Within r2SCAN+U, Ni2MnTi3(PO4)6 (space group R3) is found to have a max. atomic moment of 4.12 Bohr magnetons, a volume magnetization μ_0M of 0.00 T and an energy of the lowest non-ferromagnetic order relative to the ferromagnetic state of -4 meV per magnetic atom.
MnCo (space group Pm-3m) was studied in r2SCAN+rVV10, where its max. atomic moment equals 3.00 Bohr magnetons, its volume magnetization μ_0M equals 2.07 T, its magnitude of the spin polarization at the Fermi level equals 86 % and its energy of the lowest non-ferromagnetic order relative to the ferromagnetic state equals 55 meV per magnetic atom.